Simulation summary

transition-state theory on rev-vdW-DF2//r2SCAN+rVV10 gives the reaction OH* + BuNH2 → C4H10N* + H2O (BuNH2 = butylamine) on amorphous SiO<sub>2</sub> with 4.1×10¹⁴ OH/cm² (1.45 nm² slab cell, gas phase at 10 Pa) (remark: this method missed its lab check on sticking probabilities; a lower path may exist; one patch of a glass that a learned potential made; the slab has a lower form) an E<sub>a</sub>(from adsorbed state, 250 °C) in the Arrhenius rate law of 1.60 eV, a log10 k<sub>fwd</sub> (k<sub>fwd</sub> in s⁻¹, adsorbed reactant) at 250 °C of -3.0, a log k<sub>b</sub> (base 10, backward reaction, s⁻¹) at 250 °C of 9.7 and a decadic logarithm of the reaction probability per incident molecule at 250 °C of -9.4. transition-state theory on optB88-vdW//r2SCAN+rVV10 gives the reaction N-H* + MoCl5 → N-MoCl4* + HCl at a full inhibitor layer of hexafluoroacetylacetone (enol) (bound by Hhfac + NH2* → C5HO2F6* + NH3; 1.7 per nm²) on a-Si<sub>3</sub>N<sub>4</sub> with 4.3 NH<sub>2</sub>/nm² and 4.3 NH/nm² (1.16 nm² slab cell, gas phase at 10 Pa) (remark: not checked against measurements; its edge-sharing tetrahedra may be unusually reactive; one patch of a glass that a learned potential made; the slab has a lower form; with estimated vibrations) an E<sub>a</sub>(from adsorbed state, 400 °C) in the Arrhenius rate law of 1.28 eV, a log10 k<sub>fwd</sub> (k<sub>fwd</sub> in s⁻¹, adsorbed reactant) at 400 °C of 1.9, a log k<sub>b</sub> (base 10, backward reaction, s⁻¹) at 400 °C of 11.0 and a decadic logarithm of the reaction probability per incident molecule at 400 °C of -9.7. transition-state theory on rev-vdW-DF2//r2SCAN+rVV10 predicts that the reaction [C2H5O]* + MoF6 → F* + [C2H5O]MoF5 at a full inhibitor layer of ethanol (bound by EtOH + OH* → C2H5O* + H2O; 5.4 per nm²), less one molecule per cell, on amorphous Al<sub>2</sub>O<sub>3</sub> with 7.2×10¹⁴ OH/cm² (1.11 nm² slab cell, gas phase at 10 Pa) (remark: not checked against measurements; from a constrained structure, not a true saddle; one patch of a glass that a learned potential made; the slab has a lower form; with estimated vibrations) has an E<sub>a</sub>(from adsorbed state, 400 °C) in the Arrhenius rate law of 0.49 eV, a log10 k<sub>fwd</sub> (k<sub>fwd</sub> in s⁻¹, adsorbed reactant) at 400 °C of 9.6, a log k<sub>b</sub> (base 10, backward reaction, s⁻¹) at 400 °C of 3.2 and a decadic logarithm of the reaction probability per incident molecule at 400 °C of -4.1. transition-state theory on r2SCAN+rVV10 gives the reaction Ru(chd)(CO)3 → Ru(chd)(CO)2* + CO* (Ru(chd)(CO)3 = tricarbonyl(1,3-cyclohexadiene)ruthenium) at a full inhibitor layer of trimethoxy(propyl)silane (bound by Si(nPr)(OMe)3 → SiC6H15O3* + ½ H2; 1.9 per nm²) on pristine Ru(0001) (1.57 nm² slab cell, gas phase at 10 Pa) (remark: not checked against measurements; from a constrained structure, not a true saddle; the inhibitors move aside, over an unknown barrier; the rate leaves out the wait in a deeper state, so may be far too fast; the top may be a constrained point on the way into the layer; with estimated vibrations) an E<sub>a</sub>(from adsorbed state, 250 °C) in the Arrhenius rate law of 1.32 eV, a log10 of the first-order pre-exponential factor for reaction of the adsorbed species in s⁻¹ at 250 °C of 12.1, a log10 k<sub>fwd</sub> (k<sub>fwd</sub> in s⁻¹, adsorbed reactant) at 250 °C of -0.6, a log k<sub>b</sub> (base 10, backward reaction, s⁻¹) at 250 °C of -17.7 and a decadic logarithm of the reaction probability per incident molecule at 250 °C of -13.0. transition-state theory on optB88-vdW//r2SCAN+rVV10 gives the reaction [C2H3O2]* + MoCp2H2 → H* + [C2H3O2]MoH(C5H5)2* (MoCp2H2 = bis(cyclopentadienyl)dihydridomolybdenum) at a full inhibitor layer of acetic acid (bound by AcOH → C2H3O2* + ½ H2; 5.6 per nm²) on TiN(100) (clean surface) (1.78 nm² slab cell, gas phase at 10 Pa) (remark: not checked against measurements; a higher saddle may lie on the way; an unconfirmed saddle; with estimated vibrations) an E<sub>a</sub>(from adsorbed state, 250 °C) in the Arrhenius rate law of 3.13 eV, a log10 k<sub>fwd</sub> (k<sub>fwd</sub> in s⁻¹, adsorbed reactant) at 250 °C of -17.9, a log k<sub>b</sub> (base 10, backward reaction, s⁻¹) at 250 °C of 2.2 and a lg(r<sub>f</sub> / s⁻¹) per site, reverse reaction excluded, T = 250 °C of -25.6. transition-state theory on r2SCAN+rVV10 gives the reaction MoCl5 → MoCl4* + Cl* at a full inhibitor layer of (dimethylamino)trimethylsilane (bound by SiMe3(NMe2) → SiC5H14N* + ½ H2; 2.0 per nm²) on pristine W(110) (1.48 nm² slab cell, gas phase at 10 Pa) (remark: not checked against measurements; from a constrained structure, not a true saddle; the inhibitors move aside, over an unknown barrier; with estimated vibrations) an E<sub>a</sub>(from adsorbed state, 400 °C) in the Arrhenius rate law of 0.27 eV, a log10 of the first-order pre-exponential factor for reaction of the adsorbed species in s⁻¹ at 400 °C of 13.2, a log10 k<sub>fwd</sub> (k<sub>fwd</sub> in s⁻¹, adsorbed reactant) at 400 °C of 11.2, a log k<sub>b</sub> (base 10, backward reaction, s⁻¹) at 400 °C of 11.6 and a lg(r<sub>f</sub> / s⁻¹) per site, reverse reaction excluded, T = 400 °C of 4.1.